{"compound": "Fe6Pt2PdNi", "space_group": "P4mm, #99", "method": "HSE06", "D(E) averaged from about 0.4 eV below to about 0.4 eV above EF [states/eV per atom]": 0.326, "spin polarization near the Fermi level [%]": -38.17, "highest spin moment of any atom [Bohr magnetons]": 3.522}
{"compound": "NbMo3S2Se6", "space_group": "Cm", "system": "neutral S-on-Se antisite (site 2 of 6), 24-atom cell", "method": "LDA", "D(E) averaged from about 0.4 eV below to about 0.4 eV above EF [states/eV per atom]": 0.319}
{"compound": "CaAu2In", "space_group": "P63/mmc", "system": "Zn substituting for In, 1 in 8", "method": "LDA", "D(E) averaged from about 0.4 eV below to about 0.4 eV above EF [states/eV per atom]": 0.398}
{"compound": "La2Ir4GaAs3", "space_group": "P-4m2, #115", "method": "HSE03", "D(E) averaged from about 0.4 eV below to about 0.4 eV above EF [states/eV per atom]": 0.429}
{"compound": "Sr2Pt3Al4Ge", "space_group": "P-4m2, #115", "system": "In_Ge center, sublattice concentration 1/4", "method": "r2SCAN", "D(E) averaged from about 0.4 eV below to about 0.4 eV above EF [states/eV per atom]": 0.462}
{"compound": "CrCuAl2", "space_group": "P4/mmm", "system": "Ti substituting for Cr, 1 in 8", "method": "r2SCAN+rVV10", "D(E) averaged from about 0.4 eV below to about 0.4 eV above EF [states/eV per atom]": 0.464, "spin polarization near the Fermi level [%]": 2.72, "total spin magnetic moment of the cell [Bohr magnetons]": 17.15, "highest spin moment of any atom [Bohr magnetons]": 2.831}
{"compound": "AgPSe", "space_group": "Pnma", "method": "MS-PBEl", "D(E) averaged from about 0.4 eV below to about 0.4 eV above EF [states/eV per atom]": 0.112}
{"compound": "LaSc3Al8", "space_group": "Cm", "system": "neutral Al vacancy (site 4 of 4), 36-atom cell", "method": "r2SCAN", "D(E) averaged from about 0.4 eV below to about 0.4 eV above EF [states/eV per atom]": 0.588}
{"compound": "cubic BaMoO3", "system": "Ge_Mo center, Ge doping level: 25%", "method": "WC", "D(E) averaged from about 0.4 eV below to about 0.4 eV above EF [states/eV per atom]": 0.327}
{"compound": "Sc6As3SeS2", "space_group": "C2/m", "system": "neutral Sc vacancy (next to 3 As and 3 S), 36-atom cell", "method": "r2SCAN", "D(E) averaged from about 0.4 eV below to about 0.4 eV above EF [states/eV per atom]": 0.315}
{"compound": "Y8ZnTe4Se3", "space_group": "R-3m, #166", "system": "Te_Y[0] center (next to 3 Se and 3 Te), supercell size: 32 atoms", "method": "PBEsol", "D(E) averaged from about 0.4 eV below to about 0.4 eV above EF [states/eV per atom]": 0.415}
{"compound": "Au4In10Bi", "space_group": "P-1, #2", "system": "B_i[0] center, supercell size: 30 atoms", "method": "r2SCAN", "D(E) averaged from about 0.4 eV below to about 0.4 eV above EF [states/eV per atom]": 0.346}
{"compound": "Y4SbAsSe2", "space_group": "P2/m, #10", "system": "Y_i[0] center, supercell size: 32 atoms", "method": "r2SCAN", "D(E) averaged from about 0.4 eV below to about 0.4 eV above EF [states/eV per atom]": 0.404}
{"compound": "GeSi12C3", "space_group": "P1, #1", "system": "v_Si[0] center (site 9 of 12), supercell size: 32 atoms", "method": "LDA", "D(E) averaged from about 0.4 eV below to about 0.4 eV above EF [states/eV per atom]": 0.182}
{"compound": "1T-vanadium diselenide", "system": "Sb_V center, sublattice concentration 1/9", "method": "rMS-RPBEl", "D(E) averaged from about 0.4 eV below to about 0.4 eV above EF [states/eV per atom]": 0.417, "spin polarization near the Fermi level [%]": 49.54, "total spin magnetic moment of the cell [Bohr magnetons]": 9.194, "highest spin moment of any atom [Bohr magnetons]": 1.739}
{"compound": "Sr2AgGa", "space_group": "P4/mmm", "system": "neutral Ga vacancy, 32-atom cell", "method": "r2SCAN", "D(E) averaged from about 0.4 eV below to about 0.4 eV above EF [states/eV per atom]": 0.664}
{"compound": "ordered TaSnS3.5Se0.5", "space_group": "P3m1, #156", "system": "As_S center (site 1 of 7), sublattice concentration 1/28", "method": "rVV10", "D(E) averaged from about 0.4 eV below to about 0.4 eV above EF [states/eV per atom]": 0.358}
{"compound": "In3BiTe4", "space_group": "I4/mmm, #139", "system": "In_Te[0] center (next to 2 Bi and 4 In), supercell size: 32 atoms", "method": "r2SCAN", "D(E) averaged from about 0.4 eV below to about 0.4 eV above EF [states/eV per atom]": 0.398}
{"compound": "ordered LaNi2In0.5Ga1.5", "space_group": "P-4m2, #115", "system": "La_i[0] center, supercell size: 30 atoms", "method": "r2SCAN+rVV10+SOC", "D(E) averaged from about 0.4 eV below to about 0.4 eV above EF [states/eV per atom]": 0.585}
{"compound": "FeCo2NiSe6", "space_group": "R3", "system": "neutral Se interstitial, 30-atom cell", "method": "HSE06", "D(E) averaged from about 0.4 eV below to about 0.4 eV above EF [states/eV per atom]": 0.293}
{"compound": "Zr3VTe8", "space_group": "R-3m, #166", "system": "Bi_Te center (next to 1 V and 2 Zr), sublattice concentration 1/16", "method": "rMS-RPBEl", "D(E) averaged from about 0.4 eV below to about 0.4 eV above EF [states/eV per atom]": 0.474, "spin polarization near the Fermi level [%]": 26.62, "total spin magnetic moment of the cell [Bohr magnetons]": 3.438, "highest spin moment of any atom [Bohr magnetons]": 1.856}
{"compound": "Au3Cu", "space_group": "Pm-3m", "system": "Ag substituting for Au, 1 in 24", "method": "AM05", "D(E) averaged from about 0.4 eV below to about 0.4 eV above EF [states/eV per atom]": 0.293}
{"compound": "ordered Hf0.5Ti0.5WSi2", "space_group": "Pm, #6", "system": "Ta_Ti center, sublattice concentration 1/4", "method": "PBEsol", "D(E) averaged from about 0.4 eV below to about 0.4 eV above EF [states/eV per atom]": 0.417}
{"compound": "MoPd9Ag2", "space_group": "P4/mmm, #123", "method": "HSE12s", "D(E) averaged from about 0.4 eV below to about 0.4 eV above EF [states/eV per atom]": 0.605}
{"compound": "Sc4P3Te", "space_group": "P6_3/mmc, #194", "system": "Te_i[0] center, supercell size: 48 atoms", "method": "LAK", "D(E) averaged from about 0.4 eV below to about 0.4 eV above EF [states/eV per atom]": 0.290}
{"compound": "TiNi2ZnAl4", "space_group": "I4/mmm", "system": "Nb substituting for Ti, 1 in 4", "method": "r2SCAN", "D(E) averaged from about 0.4 eV below to about 0.4 eV above EF [states/eV per atom]": 0.369}
{"compound": "A15 Nb3Sn", "space_group": "Pm-3n", "method": "vdW-DF2", "D(E) averaged from about 0.4 eV below to about 0.4 eV above EF [states/eV per atom]": 1.250}
{"compound": "ordered Ga0.8Al0.2As0.2Sb0.8", "space_group": "R3m, #160", "system": "Ge_Ga center (site 4 of 4), Ge doping level: 8.33%", "method": "PBEsol", "D(E) averaged from about 0.4 eV below to about 0.4 eV above EF [states/eV per atom]": 0.151}
{"compound": "Au3Ag", "space_group": "Cmmm, #65", "system": "v_Au[0] center (next to 4 Ag and 8 Au), supercell size: 32 atoms", "method": "PBEsol", "D(E) averaged from about 0.4 eV below to about 0.4 eV above EF [states/eV per atom]": 0.276}
{"compound": "Fe6CoPt", "space_group": "P4/mmm, #123", "system": "Mn_Fe center (site 3 of 3), Mn doping level: 4.17%", "method": "PBEsol", "D(E) averaged from about 0.4 eV below to about 0.4 eV above EF [states/eV per atom]": 0.831, "spin polarization near the Fermi level [%]": -27.47, "total spin magnetic moment of the cell [Bohr magnetons]": 72.57, "highest spin moment of any atom [Bohr magnetons]": 2.769}
{"compound": "BaZnGa", "space_group": "P6_3/mmc, #194", "system": "Cs_Ba center, sublattice concentration 1/8", "method": "vdW-DF2", "D(E) averaged from about 0.4 eV below to about 0.4 eV above EF [states/eV per atom]": 0.838}
{"compound": "Y4RhNi3", "space_group": "Pmm2, #25", "system": "Fe_Ni center (site 1 of 3), sublattice concentration 1/12", "method": "PBEsol", "D(E) averaged from about 0.4 eV below to about 0.4 eV above EF [states/eV per atom]": 0.757, "spin polarization near the Fermi level [%]": -7.15, "total spin magnetic moment of the cell [Bohr magnetons]": 1.124, "highest spin moment of any atom [Bohr magnetons]": 1.370}